In3GaSe4 (space group I422) (-2.4% biaxial strain in the (110) plane) was studied in PET-MAD-S 1.6 (machine-learned potential), where its E(ε) − E(0) equals 5.920 meV per atom and its mean in-plane stress σ∥ (positive = tensile) equals -1.516 GPa.

rutile SnO2 (space group P42/mnm) (+1.5% biaxial strain in the (001) plane) was studied in PET-MAD-S 1.6 (machine-learned potential), where its E(ε) − E(0) equals 5.175 meV per atom and its mean in-plane stress σ∥ (positive = tensile) equals 4.456 GPa.

Within rigid-ion Morse (force field), BaSrTi2O6 (space group Pmm2) (+1.5% uniaxial strain along [100]) (remark: doubtful) is found to have an E(ε) − E(0) of 1.219 meV per atom and an axial stress under uniaxial loading (tensile positive) of 2.065 GPa.

monoclinic W₃GeSi₅ (space group Cm, #8) (-2% (010) biaxial strain) was studied in PET-OMat-S (machine-learned potential), where its E(ε) − E(0) equals 18.82 meV per atom and its mean in-plane stress σ∥ (positive = tensile) equals -11.46 GPa.

3R-MoS2 (space group R3m) (-3% biaxial strain in the (0001) plane) was studied in PBE+D3(BJ), where its E(ε) − E(0) equals 29.65 meV per atom and its mean in-plane stress σ∥ (positive = tensile) equals -9.427 GPa.

Within PET-OMat-S (machine-learned potential), WIn2B2 (space group Imm2) (+2.25% shear strain between [100] and [010]) is found to have an E(ε) − E(0) of 0.390 meV per atom and a σ_shear of 0.389 GPa.

Within PET-OMat-S (machine-learned potential), trigonal magnesium zinc oxide (Mg₂ZnO₃) (space group P3̄m1, #164) (-0.75% (0001) biaxial strain) is found to have an E(ε) − E(0) of 1.244 meV per atom and a mean in-plane stress σ∥ (positive = tensile) of -2.713 GPa.

Within MACE-MPA-0 (machine-learned potential), CdMnSe2 (space group R-3m) (+1.5% uniaxial strain along [0001]) is found to have an E(ε) − E(0) of 1.017 meV per atom and an axial stress under uniaxial loading (tensile positive) of 0.990 GPa.